Calculated properties

Calculations on Mn on Si's site in SiSe2 in P21/c (site 4e at 0.12 0.06 0.12) with r2SCAN+rVV10 with HSE06 band edges yield a unpaired electrons (charge +1) of 2, a unpaired electrons (charge 0) of 3, a unpaired electrons (charge -1) of 4 and a unpaired electrons (charge -2) of 5.